1. InP (F-43m, cubic), decohesion between adjacent (110) planes, cut between atomic planes 2.09 Å apart, with In and P outermost on both sides: r2SCAN+rVV10 on r2SCAN geometries (remark: not checked against measurements) work of cleavage into two relaxed (1×1) surfaces 1.686 J/m2, unrelaxed work of separation (both surfaces combined) 2.51 J/m2, σ<sub>max</sub> of the rigid traction–separation curve (estimated at the r²SCAN peak position) 15.1 GPa
2. IrAl (Pm-3m), cleavage on the (110) plane, cut between atomic planes 2.12 Å apart, with Ir and Al outermost on both sides: DFT (r2SCAN) (remark: not checked against measurements) work of cleavage into two relaxed (1×1) surfaces 3.95 J/m2, unrelaxed work of separation (both surfaces combined) 4.43 J/m2, maximum traction under rigid separation 33.1 GPa, critical opening δ<sub>c</sub> at peak cohesive stress 0.45 Å, unrelaxed cleavage energy per broken bond 0.44 eV
3. LiF (Fm-3m, cubic), decohesion between adjacent (110) planes, cut between atomic planes 1.41 Å apart, with Li and F outermost on both sides: PBEsol on rescaled r2SCAN geometries (remark: not checked against measurements) work of cleavage into two relaxed (1×1) surfaces 1.673 J/m2, unrelaxed work of separation (both surfaces combined) 1.887 J/m2, σ<sub>max</sub> of the rigid traction–separation curve (estimated at the r²SCAN peak position) 13.6 GPa
4. Al (Fm-3m, cubic), decohesion between adjacent (211) planes, cut between atomic planes 0.81 Å apart: DFT (r2SCAN) (remark: not checked against measurements) work of cleavage into two relaxed (1×1) surfaces 2.20 J/m2, unrelaxed work of separation (both surfaces combined) 2.24 J/m2, maximum traction under rigid separation 14.2 GPa, critical opening δ<sub>c</sub> at peak cohesive stress 0.54 Å, unrelaxed cleavage energy per broken bond 0.27 eV
5. NiSi<sub>2</sub> (Fm-3m, cubic), decohesion between adjacent (110) planes, fluorite-type structure, cut between atomic planes 1.90 Å apart, with Ni and Si outermost on both sides: DFT (r2SCAN) (remark: not checked against measurements) work of cleavage into two relaxed (1×1) surfaces 2.48 J/m2, unrelaxed work of separation (both surfaces combined) 2.76 J/m2, maximum traction under rigid separation 23.9 GPa, critical opening δ<sub>c</sub> at peak cohesive stress 0.45 Å, unrelaxed cleavage energy per broken bond 0.44 eV
6. Ga<sub>2</sub>O<sub>3</sub> (C2/m, monoclinic), decohesion between adjacent (001) planes, β-gallia-type structure, axes b < c < a, β = 104°, cut between atomic planes 0.71 Å apart, with O outermost on both sides: r2SCAN+rVV10 on r2SCAN geometries (remark: not checked against measurements; may depend on the slab's thickness) work of cleavage into two relaxed (1×1) surfaces 3.17 J/m2
7. Cu (Fm-3m, cubic), (111) cleavage with Y replacing Cu atoms at the fracture plane, 4.52 Y per nm² or 1 per 4 primitive cells of the plane, neutral cell, cut between atomic planes 2.06 Å apart: RPBE on rescaled r2SCAN geometries (remark: not checked against measurements) relaxed W<sub>sep</sub> (total for the two surfaces) 1.267 J/m2
8. Ir (Fm-3m, cubic), decohesion between adjacent (310) planes, with a stepped cut in a cell of 7.19 × 7.19 Å at 115°: RPBE on rescaled r2SCAN geometries (remark: not checked against measurements) relaxed W<sub>sep</sub> (two-surface total, lowest-energy r2SCAN geometry found) 5.50 J/m2
9. SiC (F-43m), cleavage on the (110) plane, cut between atomic planes 1.54 Å apart, with Si and C outermost on both sides: r2SCAN+rVV10 on r2SCAN geometries (remark: not checked against measurements) work of cleavage into two relaxed (1×1) surfaces 6.87 J/m2, unrelaxed work of separation (both surfaces combined) 8.57 J/m2, σ<sub>max</sub> of the rigid traction–separation curve (estimated at the r²SCAN peak position) 58.6 GPa
10. NiAl (Pm-3m), cleavage on the (111) plane, cut between atomic planes 0.83 Å apart, with Ni outermost on one side and Al on the other: RPBE on rescaled r2SCAN geometries (remark: not checked against measurements) work of cleavage into two relaxed (1×1) surfaces 3.68 J/m2, unrelaxed work of separation (both surfaces combined) 3.94 J/m2, σ<sub>max</sub> of the rigid traction–separation curve (estimated at the r²SCAN peak position) 23.7 GPa
11. TaN (P-6m2), cleavage on the (10-10) plane, WC-type structure, cut between atomic planes 1.70 Å apart, with N outermost on one side and Ta on the other: DFT (r2SCAN) (remark: not checked against measurements) work of cleavage into two relaxed (1×1) surfaces 4.19 J/m2, unrelaxed work of separation (both surfaces combined) 6.96 J/m2, maximum traction under rigid separation 62.8 GPa, critical opening δ<sub>c</sub> at peak cohesive stress 0.51 Å, unrelaxed cleavage energy per broken bond 1.84 eV
12. Co (P6<sub>3</sub>/mmc, hexagonal), cleavage fracture along a (0001) sheet of H_i defects, 9.56 H per nm² or 1 per 2 primitive cells of the plane, neutral cell, cut between atomic planes 1.98 Å apart: DFT (PBEsol) (remark: not checked against measurements) relaxed W<sub>sep</sub> (total for the two surfaces) 4.16 J/m2